DFT results

Within DFT (r2SCAN), NiHfS$_{2}$ (P6$_{3}$mc) is found to have a computed band gap of 0.20 eV.

Cs$_{3}$BiO$_{4}$ (P$\bar{4}$2$_{1}$c) was studied in DFT (PBE), where its computed band gap equals 1.81 eV.

NiCrF$_{6}$ (I4/m) was studied in hybrid DFT (HSE06), where its computed band gap equals 2.74 eV.

Cs$_{2}$GeS$_{4}$ (C2/m) was studied in hybrid DFT (HSE06), where its computed band gap equals 3.42 eV.

K$_{2}$PdS$_{2}$ (Immm) was studied in HSE06+D3, where its computed band gap equals 2.32 eV.

Within DFT (r2SCAN), Gd$_{2}$Rh$_{6}$B (R3m) is found to have a computed band gap of 0.00 eV.

Within hybrid DFT (HSE06), Cs$_{2}$Mn$_{2}$CrSe$_{4}$ (Ibam) is found to have a computed band gap of 2.02 eV.

Sn$_{2}$P$_{2}$S$_{6}$ (P$\bar{1}$) (start: r²SCAN) was studied in GW (G0W0@r2SCAN), where its computed band gap equals 3.13 eV.

Within DFT (r2SCAN), PdBeGa$_{2}$ (Cmcm) is found to have a computed band gap of 0.00 eV.

SrPb$_{2}$TeO$_{6}$ (R$\bar{3}$) was studied in hybrid DFT (HSE06), where its computed band gap equals 4.29 eV.

K2La2Ti3O10 (I4/mmm) was studied in DFT (r2SCAN), where its computed band gap equals 2.51 eV. When it is measured, the band gap is 3.5 eV.

Li2CeP2 (P-3m1) was studied in DFT (r2SCAN), where its computed band gap equals 0.92 eV.

Within hybrid DFT (HSE06), HoTiO3Cl (C2/m) (remark: 4f levels left out) is found to have a computed band gap of 4.91 eV.

Within hybrid DFT (HSE06), Li$_{3}$La$_{2}$Bi$_{3}$ (R$\bar{3}$m) is found to have a computed band gap of 0.00 eV.

RbCu$_{3}$O$_{2}$ (P$\bar{3}$m1) was studied in hybrid DFT (HSE06), where its computed band gap equals 2.75 eV.

TlCuMn2Te4 (Cmcm) was studied in r2SCAN+rVV10, where its computed band gap equals 0.00 eV.

ThVGe (P4/nmm) was studied in DFT (r2SCAN), where its computed band gap equals 0.00 eV.

Within DFT (r2SCAN), CaWMoO7 (P1) is found to have a computed band gap of 2.62 eV.

Within hybrid DFT (HSE06), Bi$_{3}$Sb (Pnma) is found to have a computed band gap of 0.00 eV.

Zr$_{2}$Co$_{3}$Sn (P$\bar{3}$m1) was studied in DFT (r2SCAN), where its computed band gap equals 0.00 eV.

MnHfF$_{6}$ (R$\bar{3}$) was studied in DFT (r2SCAN), where its computed band gap equals 4.35 eV.

Within hybrid DFT (HSE06), half-Heusler LuNiSb (F-43m) is found to have a computed band gap of 0.35 eV.

PdSe2I (Pmma) was studied in DFT (r2SCAN), where its computed band gap equals 0.00 eV.

ThIrSi (P6$_{3}$/mmc) was studied in DFT (r2SCAN), where its computed band gap equals 0.00 eV. Experiment gives ThIrSi (tetragonal, I41md) a band gap of 0 eV (a metal, no gap).